ordered K0.5Rb0.5MgAgTe2 [C222] was studied in HSE06 hybrid DFT, where its volume per atom equals 32.0 A^3/atom.